Computed values

At the PBEsol ΔSCF on r²SCAN+rVV10 geometries level, a C atom (in C4H12N2Sb; bonded to 3 H and N; one of 4 alike) of the adsorbed product of the step O-H* + Sb(NMe2)3 → O-Sb(NMe2)2* + HNMe2 on silanol-terminated SiO2 (α-cristobalite, (101) face) with 4.9 single ≡Si–OH sites per nm² (coverage 0.61 × 10¹⁴ cm⁻²) (remark: its lab check passed, but had no case like this; the product may have lower forms; less sure, as electrons probably drifted into a level that the hole pulls down) shows a core-level C 1s binding energy (from the vacuum level of the adsorbate-free surface, calibrated to one measured line) of 291.11 eV.
According to RPBE, gold cluster (n = 3) on a bare RuO2(110) substrate (most stable structure located, not reacted with the substrate) (remark: the same calculation in r2SCAN+rVV10 missed its lab check; the slab's magnetism may be an artefact) has a binding energy per atom against isolated adatoms (positive if bound) of 0.77 eV, an energy to detach one atom as an isolated adatom of 1.13 eV, an energy per atom relative to the bulk metal of 0.54 eV and a binding energy per atom against free atoms (positive if bound) of 1.92 eV.
According to PBEsol, a random distribution of scandium vacancies in Al1 Sc2 in P63/mmc, #194 (5.9 defects per 100 lattice sites, i.e. 9% of the Sc sublattice) (remark: many defects may have changed form on relaxing) has a density of 3.01 g/cm³ and a volume change from the perfect crystal with as many sites (uncertain by 0.5 points or more) of -3.1 %.
At the optB88-vdW//rev-vdW-DF2 level, Ni(CH2CHCH2)2* → Ni(CH2CHCH2)(CH2CCH2)* + H* on Cl-precovered, Si-terminated NiSi2(111) (7.8 Cl/nm²) (surface cell area 1.15 nm²) (remark: the same calculation in rev-vdW-DF2 missed its lab check on clean surfaces' barriers; the surface itself rearranges; the layer rearranges into a higher form than its reference, and a lower one may exist; it binds differently on the clean surface) shows an energy of the transition state less that on the clean surface, both relative to the gas of 3.35 eV.
According to HSE06 + one-dimensional multiphonon theory, a Co_Ga center in monoclinic gallium oxide (Ga site surrounded by 6 O atoms averaging 2.00 Å away, m_tot(q = +1) = 1 μB, m_tot(q = 0) = 0 μB) (remark: the spin is unsure; the host also self-traps holes; such values missed their lab check badly, and real capture can be far faster) has a direct multiphonon capture cross-section at 300 K (hole capture at charge 0) of 1.4e-16 cm², a direct multiphonon capture cross-section at 150 K (hole capture at charge 0) of 1.9e-16 cm², a direct multiphonon capture cross-section at 450 K (hole capture at charge 0) of 1.2e-16 cm², a direct multiphonon capture coefficient at 300 K (hole capture at charge 0) of 8.6e-10 cm³/s and an activation energy of the capture cross-section near 300 K (hole capture at charge 0) of -0.01 eV.
According to LAK on r²SCAN geometries, a Ga atom (with a share of the trapped electrons; neighbours O at 1.87, 1.89 and 1.91 Å; nearest metal Ga at 2.42 Å; 1.61 Å from the defect) at an O vacancy holding one H (charge -1; as H on metal; the missing O was bonded to 2 Ga and 1 Zn; nearest metals Ga at 1.6 Å, Ga at 1.6 Å, Zn at 2.3 Å, Ga at 2.9 Å and Ga at 3.1 Å) in amorphous GaZnO_x (Ga/Zn = 5/1) (remark: such values missed their lab check; a learned potential made the glass; metals trap two of the electrons) has a quadrupole coupling C_Q of ⁷¹Ga of -24.3 MHz and a field-gradient asymmetry η of 0.46.
According to transition-state theory on PBEsol with r²SCAN+rVV10's prefactor, a single Ag adatom at a close-packed step of Ir(100) (remark: the same calculation in r2SCAN+rVV10 missed its lab check on barriers) has a rate per path of descending the step by a hop (25 °C) of 1.3 s⁻¹, a rate per path of descending the step by a hop (100 °C) of 370 s⁻¹, a rate per path of descending the step by a hop (250 °C) of 240000 s⁻¹ and a rate per path of descending the step by a hop (400 °C) of 8.8e+06 s⁻¹.
According to ωB97M-V/SMD//B3LYP-D4, hydrolysis of the Si–N bond in the SiCN cluster model SiF3-N(CH3)2 by H2O in aqueous solution (associative mechanism, in pure water, 3 extra water molecules treated explicitly) (remark: this method missed its lab check; ωB97M-V's Si-N barriers are far below those from measured etch rates) has a gas-phase electronic part of the Gibbs energy barrier at 25 °C of 23.6 kJ/mol, a continuum solvation part of the Gibbs energy barrier at 25 °C of 35.7 kJ/mol, a zero-point part of the Gibbs energy barrier at 25 °C of -11.1 kJ/mol, a thermal enthalpy part of the Gibbs energy barrier at 25 °C of 1.5 kJ/mol and an entropic (-TΔS) part of the Gibbs energy barrier at 25 °C of -5.9 kJ/mol.
According to RPBE//rev-vdW-DF2, the Ni(CH2CHCH2)2 adsorbate on the NiSi(111) slab with mixed Ni–Si termination and a pre-existing Ni adlayer of 7.8 atoms/nm² (surface cell area 1.16 nm²) (remark: the same calculation in rev-vdW-DF2 missed its lab check on clean surfaces; an adsorbed state may be short-lived) has an adsorption energy (negative if bound) of -2.29 eV.
At the rev-vdW-DF2 on r²SCAN+rVV10 geometries level, one He atom in non-crystalline Sc2O3 (at one cell's bottleneck, in a ring of 3 Sc and 3 O atoms, centred 1.82 Å from the nearest atom of the undisturbed glass, closest contact He to O 2.01 Å) (remark: not checked against measurements; a learned potential made the glass) shows a barrier to permeation (highest point of the easiest path through the glass, relative to the free gas) of 1.72 eV and a barrier to diffusion (highest point of the easiest path through the glass, relative to the lowest site) of 1.04 eV.
At the r²SCAN on r²SCAN+rVV10 geometries level, a C atom (bonded to 3 H and N; C-N 1.49 Å) of intact adsorbed Zr(NEtMe)4 on bare (0001)-oriented β-Si3N4 surface (coverage 0.67 × 10¹⁴ cm⁻²) (remark: the surface is metastable, as it has a lower form; partly dissociated, with a bond stretched by over 18%) shows a Bader charge of C (ground state) of 0.23 e, a Bader charge of C (with the core hole, counting its charge) of -0.84 e and an adsorbate's gain of Bader electrons with the core hole (which overstates the charge transfer) of 0.16.
At the PBEsol + Landauer transport level, the symmetric Σ17 (530)[001] tilt boundary in bcc Mo with Mn atoms at the interface (sitting substitutionally on Mo positions, solute excess counted as 3.46 solute atoms per nm²) (remark: the same calculation in r2SCAN missed its lab check on pure metals' clean boundaries; what a magnetic solute adds depends strongly on the functional; the functionals differ on the solute's moment; may not be converged; its magnetic state is unsure) shows a specific resistance of one spin channel alone (spin up) of 1.51 fΩ m² and a specific resistance of one spin channel alone (spin down) of 1.51 fΩ m².
According to r²SCAN+rVV10, a surface Hf atom (bonded to 3 O and 3 F, and to N of the adsorbate; 2.7 Å below the adsorbate-free surface's top heavy atom) beside intact adsorbed NH3 on amorphous HfO2 surface at a coverage of 6.7 F atoms per nm² (coverage 0.84 × 10¹⁴ cm⁻²) (remark: one small patch, and a learned potential made the glass; the surface is metastable, as it has a lower form; a bond of the surface opens) has a shortest bond length Hf-O of 1.97 Å, a longest bond length Hf-O of 2.04 Å, a shortest bond length Hf-F of 2.22 Å, a longest bond length Hf-F of 2.26 Å and a bond length Hf-N (to the adsorbate) of 2.33 Å.
According to r²SCAN on HSE06 geometries, Ga on Al's site next to Hf on Al's site in alpha-Al2O3 in R-3c (charge 0, spin 1/2, about C3 symmetry, nucleus: Al with 6 O at 1.84 to 1.99 Å, 3.37 Å from the atom with the most spin, mean of 3 alike) (remark: this charge is never the stable one) has a quadrupole coupling eQVzz/h of ²⁷Al of -2.93 MHz and a net spin on the atom (in its Voronoi cell) of 0.001 electrons.
According to LDA on r²SCAN+rVV10 geometries, (0001)-oriented wurtzite-type Al0.67Sc0.33N between Ru(0001) electrodes at zero bias (film thickness 10 cation layers, ordered zigzag chains of the minor cation, hcp Ru constrained to the film's in-plane lattice, abrupt junctions, one domain) (remark: the same calculation in HSE06 missed its lab check) has an electron barrier (interface that the polarization points away from) of 1.11 eV, an electron barrier (interface that the polarization points toward) of 1.41 eV, a hole barrier (interface that the polarization points away from) of 1.68 eV and a hole barrier (interface that the polarization points toward) of 1.38 eV.
According to DD-PBE0 on HSE06 geometries, B_Al-N_i in AlN (aluminum nitride) (charge +2, spin 1/2, about Cs symmetry, nucleus: N with 1 N at 1.41 Å and 3 Al at 1.94 to 2.21 Å, 1.41 Å from the atom with the most spin) has an isotropic ¹⁴N hyperfine coupling a of 1.87 MHz, an axial ¹⁴N hyperfine coupling b (A∥ = a + 2b) of 7.46 MHz, a quadrupole coupling eQVzz/h of ¹⁴N of 5.54 MHz and a net spin on the atom (in its Voronoi cell) of 0.119 electrons.
According to HISS, a Si_B center in BN (boron nitride) in F-43m, #216 (total magnetization (μB): 0 for q = +1, 1 for q = 0) (remark: one charge is never the lowest (negative U); from an extrapolated curve; such values missed their lab check) has a relaxation energy (charge 0, from the geometry of charge +1) of 0.69 eV and a Huang Rhys factor (charge 0, from the geometry of charge +1) of 11.
At the PBEsol level, Os_W at a ⟨100⟩-type edge dislocation in W (tungsten) in Im-3m, #229 (b = ⟨100⟩, line direction ⟨011⟩, slip plane (011), defect spacing of 8.9 Å along the line) (remark: the same calculation in r2SCAN missed its lab check) shows a binding energy to the dislocation (positive if they attract) of 1.49 eV.
According to DD-PBE0 on HSE06 geometries, a Ti_Y center in C-type yttrium oxide (charge +2, spin 1/2, on the Y site with 6 O at a mean 2.28 Å, about C1 symmetry, nucleus: O with 1 Ti at 1.96 Å and 3 Y at 2.39 to 2.53 Å, 2.94 Å from the atom with the most spin) has an isotropic ¹⁷O hyperfine coupling a of -4.72 MHz, an axial ¹⁷O hyperfine coupling b (A∥ = a + 2b) of -6.20 MHz, a quadrupole coupling eQVzz/h of ¹⁷O of -0.95 MHz and a net spin on the atom (in its Voronoi cell) of 0.035 electrons.
According to r2SCAN, an O vacancy filled by one H in amorphous In-Sn-Zn oxide, In:Sn:Zn atomic ratio 4:1:1 (charge +1, with H bonded to Sn at 2.01 Å, In at 2.10 Å, Sn at 2.18 Å, and 2.59 Å from the nearest O) (remark: a learned potential made the glass; this method's wavenumbers just missed their lab check) has a highest harmonic wavenumber of H of 1115 cm-1 and a Bader charge of H of -0.50 e.
At the HSE06 level, interstitial H near the interface of SiO2 on relaxed Si0.25Ge0.75(001) (interface 1, 8.6 Å into the Si0.25Ge0.75, charge-dependent bonding: 1 Ge + 1 Si (q = +1), 1 Si (q = -1)) (remark: one site in one model) shows a net spin moment (charge state +1) of 0.00 μB, a length of the H atom's shortest bond, to Si (charge state +1) of 1.570 Å and an intrinsic atomic orbital (IAO) charge of the H atom (charge state +1) of -0.12 e.
At the G0W0@ωB97X-D3(BJ)//ωB97X-D3(BJ) level, gaseous SiH3Cl (name: chlorosilane) shows a binding energy of occupied level 1 (counted from the highest, with levels of like energy grouped) of 11.9 eV, a binding energy of occupied level 2 (counted from the highest, with levels of like energy grouped) of 13.9 eV, a binding energy of occupied level 3 (counted from the highest, with levels of like energy grouped) of 13.9 eV and a binding energy of occupied level 4 (counted from the highest, with levels of like energy grouped) of 18.6 eV.
At the r²SCAN on HSE06 geometries level, Ga on Mg's site in MgO in Fm-3m (charge 0, spin 1/2, about Oh symmetry, nucleus: Mg with 6 O at 2.10 to 2.11 Å, 2.99 Å from the atom with the most spin, mean of 12 alike) (remark: this charge is never the stable one) shows a quadrupole coupling eQVzz/h of ²⁵Mg of 1.04 MHz and a net spin on the atom (in its Voronoi cell) of 0.001 electrons.
At the r²SCAN ΔSCF on r²SCAN+rVV10 geometries level, a C atom (in CH3AlCl; bonded to 3 H and Al) of the adsorbed product of the step O-H* + AlMe2Cl → O-AlMeCl* + CH4 on hydroxylated m-ZrO2(001) slab with 7.5 bridge-bonded OH per nm² of surface (coverage 0.93 × 10¹⁴ cm⁻²) (remark: not checked against measurements; the product may have lower forms) shows a core-level C 1s binding-energy shift (relative to C bonded to 3 H and Al in gaseous AlMe2Cl) of -1.96 eV, an initial-state part of the C 1s shift (relative to C bonded to 3 H and Al in gaseous AlMe2Cl) of -0.96 eV and a final-state (screening) part of the C 1s shift (relative to C bonded to 3 H and Al in gaseous AlMe2Cl) of -1.00 eV.
At the PBEsol on r²SCAN geometries level, Cu on Ir's site in IrSi in Pnma (remark: not checked against measurements) shows a solution energy (against bulk Cu and bulk Ir) of 0.76 eV.
According to r2SCAN, an O atom (bonded to 3 In and 1 Zn; 3.96 Å from the defect) at an O vacancy holding one H (charge -1; as H on metal; the missing O was bonded to 2 In and 1 Ga; nearest metals In at 2.0 Å, Ga at 2.2 Å, In at 2.3 Å, In at 3.4 Å and Ga at 3.6 Å) in amorphous indium gallium zinc oxide with an atomic ratio of In:Ga:Zn = 3:1:1 (remark: such values missed their lab check; a learned potential made the glass; metals trap two of the electrons, and in HSE06 such forms are almost never as stable as charge +1; the sign means little, as η is near 1) has a quadrupole coupling C_Q of ¹⁷O of 2.42 MHz and a field-gradient asymmetry η of 0.99.
According to optB88-vdW//rev-vdW-DF2, the decomposition of adsorbed SiH3OCH3 to adsorbed SiH2OCH3 and adsorbed H on silicon-terminated HfSi(210) (indexed with b < c < a) (remark: not checked against measurements) has a reaction energy (each species adsorbed separately) of -0.02 eV.
According to PBEsol ΔSCF on HSE06 geometries, an O atom (bonded to 2 Si at 1.62 Å with an angle of 123°; 4.8 Å from the defect's centre; 5.7 Å into the amorphous SiO2 from the interface) at an O vacancy (charge 0; 3.2 Å into the amorphous SiO2 from the interface) in a stack of amorphous SiO2 on amorphous InGaZnO4 (remark: atoms' shifts narrowly missed their lab check; one small model of the interface) has a core-level O 1s binding-energy shift (relative to the same atom without the defect) of -0.02 eV, an initial-state part of the O 1s shift (relative to the same atom without the defect) of -0.03 eV and a final-state (screening) part of the O 1s shift (relative to the same atom without the defect) of 0.01 eV.
According to LC-ωPBE-D3(BJ)/SMD//B3LYP-D4, aqueous HO2⁻ oxidizing the Si-Si bond of the silicon model cluster SiH3-SiH3 (1 extra explicit H2O, 1 M etchant, multistep oxidation) (remark: this method missed its lab check; the change with temperature is unreliable; with so few waters the barrier may be far off) has a log10 of the Eyring rate per bond in s⁻¹ (80 °C, 1 mol/L of etchant) of 2.7.
At the LAK on r²SCAN geometries level, an O atom (bonded to 1 In and 2 Zn; 3.01 Å from the defect) at an O vacancy holding two H (charge 0; as two H on metals; the missing O was bonded to 1 In, 1 Ga and 2 Zn; nearest metals Ga at 1.8 Å, Zn at 2.1 Å, In at 2.4 Å, Zn at 2.6 Å and Ga at 3.3 Å) in amorphous In-Ga-Zn oxide (In:Ga:Zn = 1:1:4) (remark: such values missed their lab check; a learned potential made the glass) shows a quadrupole coupling C_Q of ¹⁷O of 5.04 MHz.
At the r²SCAN+rVV10 level, P42/nmc-phase ZrO2 whose cation sites are 6.25% La and whose anion sites are 3.12% Cl (relaxed lattice parameters and positions (zero stress), one Zr30La2O62Cl2 SQS, no configurational averaging) (remark: the tetragonal cell is distorted, and is tetragonal only on average) shows an effective coordination number of La of 7.3, a mean bond length of La of 2.431 Å, an effective coordination number of Zr of 6.5, a mean bond length of Zr of 2.150 Å, an effective coordination number of Cl of 3.5 and a mean bond length of Cl of 2.622 Å.
According to HSE06 on r²SCAN+rVV10 geometries, O-deficient orthorhombic Pca2_1 ZrO2 with uncompensated vacancies on 3.12% of the O sites ((001) film at -2% biaxial strain, Zr32O62 cell, lowest unconstrained path found for polarization reversal in 32 formula units) (remark: not checked against measurements; the path passes a structure below both polar states; a path that begins at a vacancy wasn't tried) has a switching barrier of 33.3 meV per formula unit.